Calculated properties

HSE06 gives the complex formed by the O vacancy and Al substituting for Ti (VO–AlTi) in anatase titanium dioxide (No. 141) (charge +2, spin 1/2, about C1 symmetry, nucleus: Ti with 6 O at 1.82 to 2.11 Å, 2.11 Å from the atom with the most spin) (remark: the defect's images may have set the spin's place) a principal titanium-47 hyperfine parameter closest to zero of 2.40 MHz, a principal titanium-47 hyperfine parameter of intermediate magnitude of 2.86 MHz, a principal value of A(⁴⁷Ti) with the largest magnitude of 2.95 MHz and an a_iso^core(⁴⁷Ti) of -0.98 MHz.